r2SCAN+rVV10 run on Ru(0001) with 1 ML of H in fcc hollow sites, reaction MoOCl4 → MoOCl3* + Cl*, cell footprint 1.01 nm² (remark: this method missed its lab check on barriers; the saddle may be that of another motion) finished: ΔE‡ relative to the separated reactants = -0.46 eV
rev-vdW-DF2//r2SCAN+rVV10 run on bare TiN(100) surface, reaction [C6H5O]* + Ru(tmm)(CO)3 → [C6H5O]Ru(tmm)(CO)2* + CO (Ru(tmm)(CO)3 = tricarbonyl(trimethylenemethane)ruthenium) at a full inhibitor layer of phenol (bound by phenol → C6H5O* + ½ H2; 5.6 per nm²), cell footprint 1.78 nm² (remark: not checked against measurements; from a constrained structure, not a true saddle; other bonds change too) finished: ΔE‡ relative to the separated reactants = 11.43 eV, reaction barrier from the adsorbed state = 11.78 eV
optB88-vdW//r2SCAN+rVV10 run on amorphous HfO2 with 6.7 OH/nm², reaction O-H* + HfCl4 → O-HfCl3* + HCl at a full inhibitor layer of dichlorodimethylsilane (bound by SiMe2Cl2 + H* → SiC2H6Cl* + HCl; 3.3 per nm²), cell footprint 1.19 nm² (remark: not checked against measurements; one patch of a glass that a learned potential made) finished: ΔE‡ relative to the separated reactants = 1.28 eV, reaction barrier from the adsorbed state = 2.11 eV, inhibitor-induced shift in transition-state energy (inhibited minus uninhibited surface, each at its best site) = 2.77 eV, reaction energy to the adsorbed products, relative to the separated reactants = -0.03 eV, ΔE_rxn (separated reactants → separated products) = 0.28 eV
r2SCAN+rVV10 run on distorted cubic TaN(100), bare, reaction Ru(dmbd)(CO)3 → C9H9O3Ru* + H* (by C-H scission, with the H going to the surface's N; Ru(dmbd)(CO)3 = tricarbonyl(2,3-dimethylbutadiene)ruthenium), cell footprint 1.54 nm² (remark: this method missed its lab check on barriers; a structure isn't fully relaxed; the ideal slab's distortion is peculiar to this cell) finished: ΔE‡ relative to the separated reactants = -1.61 eV
ωB97M-V//r2SCAN+rVV10 run on methylated amorphous SiO2 (a model of SiOCH), with 2.8 Si-CH3 and 1.4 OH per nm², reaction O-[C3H9Si]* + Si(NCO)4 → O-Si(NCO)3* + [C3H9Si]NCO at a full inhibitor layer of (dimethylamino)trimethylsilane (bound by SiMe3(NMe2) + H* → SiC3H9* + C2H7N; 0.7 per nm²), 1.45 nm² cell (remark: not checked against measurements; one patch of a glass that a learned potential made; the slab may have a lower form) finished: ΔE‡ relative to the separated reactants = 1.52 eV, reaction barrier from the adsorbed state = 2.34 eV, reaction energy to the adsorbed products, relative to the separated reactants = -0.86 eV, ΔE_rxn (separated reactants → separated products) = -0.42 eV
rev-vdW-DF2//r2SCAN+rVV10 run on native-oxide model for ruthenium consisting of a disordered RuO2 layer on Ru(0001) with 3.8 OH per square nanometre, reaction MoCl5 → MoCl4* + Cl* at a full inhibitor layer of aniline (bound by aniline + OH* → C6H6N* + H2O; 3.8 per nm²), cell footprint 1.57 nm² (remark: not checked against measurements; from a constrained structure, not a true saddle; its electronic state is in doubt; one patch of a glass that a learned potential made; the top may be a constrained point on the way into the layer) finished: ΔE‡ relative to the separated reactants = 0.20 eV, inhibitor-induced shift in transition-state energy (inhibited minus uninhibited surface, each at its best site) = 1.95 eV
optB88-vdW//r2SCAN+rVV10 run on Si(100)-(2×1), with one NH2 and one H on each dimer, and every NH2 on the same side of the row, reaction [C4H9S]* + HfCl4 → Cl* + [C4H9S]HfCl3 at a full inhibitor layer of butanethiol (bound by BuSH + NH2* → C4H9S* + NH3; 3.4 per nm²), 1.18 nm² cell (remark: not checked against measurements; an unconfirmed saddle) finished: ΔE‡ relative to the separated reactants = 0.30 eV, reaction barrier from the adsorbed state = 1.29 eV
optB88-vdW//r2SCAN+rVV10 run on clean (110) facet of W, reaction SiH3(NiPr2) → SiH3* + NiPr2* (SiH3(NiPr2) = (diisopropylamino)silane) at a full inhibitor layer of butanethiol (bound by BuSH → C4H9S* + ½ H2; 6.1 per nm²), less one molecule per cell,, cell footprint 1.48 nm² (remark: not checked against measurements; from a constrained structure, not a true saddle; the reference layer relaxed to a lower form) finished: ΔE‡ relative to the separated reactants = 3.82 eV, reaction barrier from the adsorbed state = 4.50 eV, inhibitor-induced shift in transition-state energy (inhibited minus uninhibited surface, each at its best site) = 6.23 eV
r2SCAN+rVV10 run on amorphous Al2O3 with 7.2 OH per nm², reaction WOCl4 → WOCl3* + Cl* at a full inhibitor layer of aniline (bound by aniline + OH* → C6H6N* + H2O; 4.5 per nm²), less one molecule per cell,, 1.11 nm² cell (remark: not checked against measurements; from a constrained structure, not a true saddle; one patch of a glass that a learned potential made; the slab has a lower form) finished: ΔE‡ relative to the separated reactants = 1.32 eV, reaction barrier from the adsorbed state = 2.07 eV, inhibitor-induced shift in transition-state energy (inhibited minus uninhibited surface, each at its best site) = 2.49 eV
rev-vdW-DF2//r2SCAN+rVV10 run on bare Cu(111), reaction SiH3(NSi2H6) → SiH3* + NSi2H6* at a full inhibitor layer of butanethiol (bound by BuSH → C4H9S* + ½ H2; 6.1 per nm²), 1.48 nm² cell (remark: not checked against measurements; an inhibitor lifts off the surface, over an unknown barrier; from a constrained structure, not a true saddle; includes a rearrangement of the surface; the inhibitors move aside, over an unknown barrier) finished: ΔE‡ relative to the separated reactants = 3.20 eV, reaction barrier from the adsorbed state = 3.52 eV, inhibitor-induced shift in transition-state energy (inhibited minus uninhibited surface, each at its best site) = 2.94 eV
HSE06-D3(BJ)//r2SCAN+rVV10 run on amorphous WO3 surface bearing 4.1 OH groups per square nanometer, a model of the native oxide on W metal, reaction MoCl5 → MoCl4* + Cl* at a full inhibitor layer of ethanol (bound by EtOH + OH* → C2H5O* + H2O; 3.4 per nm²), cell footprint 1.46 nm² (remark: not checked against measurements; one patch of a glass that a learned potential made) finished: ΔE‡ relative to the separated reactants = -1.05 eV, reaction barrier from the adsorbed state = 0.06 eV, inhibitor-induced shift in transition-state energy (inhibited minus uninhibited surface, each at its best site) = -0.10 eV, reaction energy to the adsorbed products, relative to the separated reactants = -1.33 eV
r2SCAN+rVV10 run on clean CoSi2(111) whose top three atomic planes are Si, Co and Si, in that order, reaction MoCl5 → MoCl4* + Cl* at a full inhibitor layer of butanethiol (bound by BuSH → C4H9S* + H*; 3.6 per nm²), cell footprint 1.10 nm² (remark: not checked against measurements; from a constrained structure, not a true saddle) finished: ΔE‡ relative to the separated reactants = -1.51 eV, inhibitor-induced shift in transition-state energy (inhibited minus uninhibited surface, each at its best site) = 1.75 eV
ωB97M-V//r2SCAN+rVV10 run on (0001)-oriented 4H-SiC whose topmost Si atoms each carry one chemisorbed H, reaction Si-H* + Ru(PhEt)(Et-chd) → Si-Ru(Et-chd)(PhEt·H)* (Ru(PhEt)(Et-chd) = (1-ethyl-1,4-cyclohexadiene)(ethylbenzene)ruthenium), cell footprint 0.98 nm² (remark: r2SCAN+rVV10 missed its lab check on barriers; a higher saddle may lie on the way; a lower path may exist; on the hexagonally stacked one of this polytype's two terraces) finished: ΔE‡ relative to the separated reactants = 1.89 eV
rev-vdW-DF2//r2SCAN+rVV10 run on wurtzite CoO(0001) with 5.7 bridging OH per nm² (a model of cobalt's native oxide), reaction C6H11* + H2O → C6H12O + H* at a full inhibitor layer of 3-hexyne (bound by hexyne + H* → C6H11*; 2.8 per nm²), 1.40 nm² cell (remark: r2SCAN+rVV10 missed its lab check on layers' densities and losses; a higher saddle may lie on the way; a lower path may exist; this method nearly closes the oxide's gap) finished: ΔE‡ relative to the separated reactants = 1.21 eV
HSE06-D3(BJ)//r2SCAN+rVV10 run on hydroxylated monoclinic ZrO2(-111) with 4.5 bridging OH nm⁻², reaction Ru(acac)2(CO)2 → RuC12H14O6* (in which its C bonds to the surface's O; Ru(acac)2(CO)2 = bis(acetylacetonato)dicarbonylruthenium), cell footprint 1.33 nm² (remark: r2SCAN+rVV10 missed its lab check on barriers; the saddle may be that of another motion) finished: ΔE‡ relative to the separated reactants = 0.35 eV
r2SCAN+rVV10 run on amorphous MoO3 with 4.1 OH per nm² (a model of molybdenum's native oxide), reaction Ru(EtCp)2 → C14H17Ru* + H* (by C-H scission; Ru(EtCp)2 = bis(ethylcyclopentadienyl)ruthenium) at a full inhibitor layer of (dimethylamino)trimethylsilane (bound by SiMe3(NMe2) + H* → SiC3H9* + C2H7N; 2.7 per nm²), less one molecule per cell,, 1.46 nm² cell (remark: not checked against measurements; a lower path may exist; a surface atom is drawn up, over an unknown barrier; from a constrained structure, not a true saddle; one patch of a glass that a learned potential made) finished: ΔE‡ relative to the separated reactants = 0.04 eV, reaction barrier from the adsorbed state = 1.16 eV, inhibitor-induced shift in transition-state energy (inhibited minus uninhibited surface, each at its best site) = -0.02 eV